Computed values

compound & space group & functional & remark & ΔE_mix vs. C2/m In2Sc3N5 and C2/m In2Sc3P5 [meV/atom] \\
\hline
In2Sc3P4N & Cm & HSE06 & doubtful: it includes the strain energy of another functional's geometry & 89.72 \\